DFT results

revTPSS run on PbSbO2I (Cmcm), (100) surface, 11.5 Å film (remark: doubtful: it includes the strain energy of another functional's geometry) finished: surface energy = 0.46 J/m²
PBEsol run on Cs1 Se4 Tl1 Y2(11-20) (P-6m2, hexagonal), 4.1 Å thick layer finished: ionization potential = 5.19 eV
PBEsol run on Ag1 Cs3 K2 Sb2 (C2/m, monoclinic) finished: volume = 40.2 Å³ per atom
vdW-DF-cx run on Ir1 La3 O7 (Cmcm, orthorhombic), Pt-on-Ir substitution, site fraction 1/4 (remark: doubtful: it includes the strain energy of another functional's geometry) finished: substitution energy = 0.59 eV
r2SCAN+rVV10 run on Co3 Mn4 (R-3, rhombohedral), Cd-on-Mn substitution (next to 6 Co and 2 Mn), site fraction 1/16 finished: density of states within about 0.4 eV of the Fermi level = 0.876 states/eV per atom, spin polarisation near the Fermi level = 26.82 %, net spin moment of the cell = 63.8 μB, largest spin moment on one atom = 3.681 μB
HSE06 run on Cl15 K8 Rb4 Se1 Tl4 (Cm, monoclinic) finished: lattice constant a = 15.88 Å, lattice constant b = 18.23 Å, lattice constant c = 9.181 Å
MACE-MPA-0 (machine-learned potential) run on Ge1 I1 K1 O6(11-20) (P312, trigonal), 7.6 Å thick layer finished: surface energy = 0.72 J/m²
optB88-vdW run on ZrNiInSe3 (Cmcm), neutral Ni-on-Zr antisite, 36-atom cell, from the pure elements (remark: doubtful: it includes the strain energy of another functional's geometry) finished: formation energy = 4.38 eV